DFT-r2SCAN gives Bi1 Pd6 Sc1 (space group Fm$\bar{3}$m, no. 225) a magnetic moment per atom of 0.0 Bohr magnetons per atom.
r2SCAN+rVV10 gives Dy2 O13 Te5 (space group P$\bar{1}$, no. 2) (remark: 4f moments left out) a magnetic moment per atom of 0.0 Bohr magnetons per atom.